Computed values

| crystal | space group | case | theory | remark | result |
|---|---|---|---|---|---|
| Ta2O5 in non-crystalline form | - | reaction Ta-O + CH3OH → Ta-OCH3 + H-O of one molecule with one Ta-O bond, at one 1.9 Å bond picked for a low transition state, with the attacked Ta bonded to 6 O, and the leaving O to 2 Ta at an angle of 130° to the bond | rev-vdW-DF2 on r²SCAN+rVV10 geometries | not checked against measurements; a learned potential made the glass; other bonds change too; the search is unsure in glasses with a metal | pre-reactive complex energy relative to the separated reactants (free molecule and empty glass) 0.01 eV |
| α-beryllia | - | V_Be, net spin 2 μB at charge 0 and 1 μB at charge -1 | r2SCAN meta-GGA | such energies were too low in their lab check | vertical emission energy for radiative electron capture at charge state 0 6.78 eV; vertical optical transition energy for electron ionization at q = -1 8.05 eV; vertical emission energy for radiative capture of a hole by the defect in charge state -1 0.51 eV; vertical absorption energy for exciting a valence band electron to the defect at charge 0 1.78 eV |
| Si(NHSiH3)2(NH2)-NHSiH3 + 2 HF reaction in water (Si–N cleavage, silicon nitride cluster model) | - | 3 further explicit waters, etchant at 1 mol/L, its parts already together, associative path | ωB97M-V/C-PCM//B3LYP-D4 | this method missed its lab check | complexation free energy at 25 °C (reactant complex minus separated reactants) -11.2 kJ mol⁻¹; relative Gibbs energy of TS1 (Si-F bond forming and H transfer, 25 °C, separated reactants taken as zero) 23.7 kJ mol⁻¹; relative Gibbs energy of intermediate 1 (adduct, 25 °C, separated reactants = 0) -36.0 kJ mol⁻¹; Gibbs energy ΔG at 25 °C of transition state 2 (2 hydrogen transfers) referenced to infinitely separated reactants -20.8 kJ mol⁻¹; relative free energy at 25 °C of the adduct formed as the second intermediate, with the sum of the isolated reactants set to zero -33.6 kJ mol⁻¹; Gibbs free energy of TS3 (Si-N bond cleavage) relative to the separated reactants at 25 °C -2.2 kJ mol⁻¹ |
| single Ru adatom on 3% biaxially tensile-strained Pt(111) | - | - | RPBE | the same calculation in r2SCAN+rVV10 missed its lab check on metal adatoms; the program warned about an electronic state | adsorption energy referenced to the isolated gas-phase atom (negative if bound) -4.528 eV |
| Ru2Al3 | I4/mmm | - | RPBE on rescaled r²SCAN geometries | not checked against measurements | bulk Sharvin conductance per unit area in the [110] direction at 300 K 0.501 ×10¹⁵ S/m² |
| thermal ALD of RuAl on Al/Ru-terminated RuAl(110) from Ru3(CO)12, then AlH(CH3)2 | - | doses: 10 Pa for 2 s then 100 Pa for 10 s, with 5 s purges | a mean-field microkinetic model on RPBE//rev-vdW-DF2 (worse than guessing on published processes) | this model missed its lab check; growth from the precursor alone may be false; the model has no sink for the precursor's carbon, so any that stays limits growth; saturation is unsure, as dense layers rebuild the surface; unlimited, CVD-like growth from an endless supply of gas, off the film's composition, with solid C favoured; not yet steady | net number of Al atoms deposited per unit area per cycle at 100 °C 0.0098 atoms/nm²; net number of Ru atoms deposited per unit area per cycle at 100 °C 7.8 atoms/nm² |
| SrF2(111) surface | - | reaction Sr* + 2 F* + 2 PMe3(g) → Sr vacancy + SrF2(PMe3)2(g) at a top Sr atom (originally bonded to 7 F), 1.29 nm² cell | HSE06-D3(BJ)//r²SCAN+rVV10 | not checked against measurements | overall reaction energy, normalised to the number of atoms removed 5.12 eV |
| amorphous 5:1:3 indium-gallium-zinc oxide | - | O atom (bonded to 3 In at 2.05 to 2.21 Å), defect-free, quenched sample 6 | HSE06 on r²SCAN geometries | such values missed their lab check; a learned potential made the glass | ¹⁷O C_Q 6.24 MHz |